Computed values

crystal & case & theory & remark & result \\
\hline
the aqueous equilibrium [Ge(C2O4)(OH)3(H2O)]⁻ + C2H2O4 ⇌ [Ge(C2O4)2(OH)(H2O)]⁻ + 2 H2O & ligand, in any protonation state: oxalate & r²SCAN-D4/SMD//B3LYP-D4 with no outer waters & not checked against measurements, and ωB97M-V/SMD's mean absolute error on binding constants is 9.3 log units & log K at 25 °C 8.6 \\
reaction of [NbO(OH)3(H2O)2] with H⁺ and Br⁻ in water to give [NbOBr(OH)2(H2O)2] and H2O & - & r²SCAN-D4/SMD//B3LYP-D4 with no outer waters and a literature proton hydration energy & not checked against measurements, and ωB97M-V/SMD's mean absolute error on binding constants is 9.3 log units & log K at 25 °C 4.4 \\
the aqueous equilibrium [Sb(OH)6]⁻ + C2H2O4 ⇌ [Sb(C2O4)(OH)4]⁻ + 2 H2O & ligand, in any protonation state: oxalate & r²SCAN-D4/SMD//B3LYP-D4 with 12 explicit outer waters & not checked against measurements, and ωB97M-V/SMD's mean absolute error on binding constants is 2.5 log units & log K at 25 °C 6.0 \\
formation of [Te(H2PO4)(OH)3(H2O)] and H2O from [TeO(OH)2(H2O)2] and H3PO4 in aqueous solution & ligand, in any protonation state: phosphate & ωB97M-V/SMD//B3LYP-D4 with 12 explicit outer waters & not checked against measurements, and ωB97M-V/SMD's mean absolute error on binding constants is 2.5 log units & log K at 25 °C 0.2; standard Gibbs energy of reaction (Δ_rG°) at 25 °C -1.1 kJ/mol \\